Calculations on the Si-O pair (Si_Ga–O_i) in GaInO4Zn in P2/m (Ga and Zn ordered in rows, charge 0, spin 1/2, about C1 symmetry, nucleus: O with 1 Si at 1.70 Å and 1 Zn at 1.93 Å, part of the defect and with the most spin) with PBEsol on HSE06 geometries (remark: this charge is never the stable one) yield an isotropic ¹⁷O hyperfine constant A_iso of -35.2 MHz, a uniaxial hyperfine constant b of the oxygen-17 nucleus (A∥ = a + 2b) of -75.3 MHz, an electric quadrupole interaction constant eQV_zz/h of O-17 of -6.48 MHz and a spin density integrated over the atom's Voronoi cell of 0.459 electrons.
Calculations on an Au interstitial defect (Au_i) in alpha-quartz O2Si with r2SCAN with HSE06 band edges (remark: a lower state may be missing) yield a zero-phonon line (ZPL) for hole capture at q = -1 of 4.90 eV, a lattice relaxation energy for hole capture by the -1 charge state of 1.05 eV, a mean phonon energy ħω for hole capture at q = -1 of 74 meV, a lower bound on the Huang–Rhys factor S for hole capture in charge state -1 of 14.2, a classical activation energy for non-radiative capture of a hole by the defect with charge -1 of 3.54 eV and a luminescence band width at 300 K for capture of a hole by the defect with charge -1 of 0.69 eV.